Simulation summary

Formula; System; Theory; Remark; Energy of reactive adsorption from the gas phase, negative for exothermic adsorption [eV]
CO2/Si(100)-(2×1)-H (one H bonded to each dimer atom); coverage 0.85 per nm², reacted: 1 of its O on 1 Si, its C on 1 Si, inserted into a surface bond, and in the surface 1 Si-Si bond opened; RPBE-D3//r2SCAN+rVV10; "not checked against measurements; other products may be lower"; -0.04
HNEtMe adsorbed on α-quartz SiO2(0001) with 9.7 geminal silanols per nm²; coverage 0.70 per nm², reacted: C3H10N (with H from the surface, unbound); RPBE-D3//r2SCAN+rVV10; "the same calculation in r2SCAN+rVV10 missed its lab check; other products may be lower"; -0.84